Calculated properties

SrTe2 [I4/mcm] by HSE06 -> calculated minimum direct band gap 2.083 eV
Ga3In [I4/mmm], (100) surface plane, slab thickness = 8.1 Å by optB88-vdW (remark: doubtful) -> electronic density of states near the Fermi level (within about 0.2 eV) 0.371 states/eV per atom
MgTe [R3m], bismuth at the tellurium position (site 1 of 3), substituted fraction x = 1/21 by r2SCAN -> substitutional energy 2.9 eV
CsF6HgRb [P3m1], neutral cesium interstitial, 27-atom supercell, elemental reference states by PBEsol -> defect formation energy -2.6 eV
MnRu5Al4 [P4/mmm], (110) surface, 4.2 Å film by r2SCAN (remark: doubtful) -> electronic density of states near the Fermi level (within about 0.2 eV) 0.856 states/eV per atom, spin polarization near EF -20.14 %, maximum site-projected spin moment 3.483 μ_B
AlBaBiO6Pb [F-43m] by r2SCAN -> formation energy -2.0 eV atom⁻¹
I2OTh [R3m], two-dimensional crystal, 1-layer-thick film by HSE06+D3(BJ) -> calculated minimum direct band gap 2.538 eV
SnO2 [Pnma], (001) surface, 11.3 Å film by r2SCAN -> surface energy σ 0.8 J m⁻²